Computed values

With DFT (PBEsol), we obtain for a (100)-oriented slab of Pd₄AgSn (about 8 Å thick (on the ordered crystal's own axes)) a D(E) averaged from about 0.2 eV below to about 0.2 eV above E_F of 0.486 states/eV per atom. Calculations on Pb₂SnSe₃ (010) in Cmmm (9.1 Å film) with HISS yield an ionization energy of 4.5 eV. With DFT (PBEsol), we obtain for a (101̄0)-oriented slab of Fe₃Ga (about 13 Å thick, with Ni for the outermost Fe) a magnetization M of 1.5 μ_B/atom. Calculations on YSc₄ (110) in I4/mmm (9.3 Å film) with DFT (r2SCAN) yield a ⟨d_NN⟩ of 3.117 Å, an extent of the slab's atomic coordinates along the surface normal of 7.248 Å and a min. internuclear distance of 3.040 Å. Calculations on TmCo₂Ge₂ (100) in I4/mmm (3.9 Å film) with SOGGA yield a spin polarization P close to the Fermi level of -76.62 % and a maximum local spin moment of 1.312 Bohr magnetons. With PBEsol+D3, we obtain for Ca₃Lu₄O₉ in R3 a computed largest spacing between adjacent energy levels near the Fermi level of 3.582 eV and a computed E_LUMO − E_HOMO of 3.582 eV. Calculations on the Nb_Hf defect in KCuHfS₃ in Cmcm (1 in 6) with DFT (r2SCAN) yield a net spin magnetic moment per cell of 1 Bohr magnetons and a maximum local spin moment of 0.704 Bohr magnetons. Calculations on K₂HgCl₄ (001) in C2/m (6.9 Å film) with DFT (LDA) (remark: doubtful: it includes the strain energy of another functional's geometry) yield a surface formation energy of 0.1 J/m2. Calculations on the Au_Be defect in NaBeP in P6̄m2 (1 in 12) with hybrid DFT (HSE06) yield a computed largest spacing between adjacent energy levels near the Fermi level of 1.135 eV and a computed E_LUMO − E_HOMO of 0.000 eV. With DFT (r2SCAN), we obtain for ordered Mg₀.₄Cd₀.₁Hg₀.₅S₀.₂Se₀.₈ in Pm an E_form of -0.8 eV/atom. With DFT (PBEsol), we obtain for half-Heusler NaCdAs (110) (13.8 Å film) a surface formation energy of 0.4 J/m2. With SG4, we obtain for a freestanding sheet of W₂MoS₄Te₂ in Cm (1 layer) (remark: doubtful) an ionization energy of 4.7 eV.